Calculated properties

Compound & Space group & Theory & Remark & Energy relative to the composition-weighted average of TiIr3 and TiRh3 in their Pm-3m forms [meV atom⁻¹] \\
\hline
TiIrRh2 & P4/mmm & DFT-LDA & doubtful: it includes the strain energy of another functional's geometry & -0.892 \\